Computed values

rock-salt SiC (space group Fm$\bar{3}$m, #225) was studied in DFT (PBE) (remark: doubtful: it includes the strain energy of another functional's geometry), where its ΔE relative to P63mc (form 1) equals 741.0 meV/atom.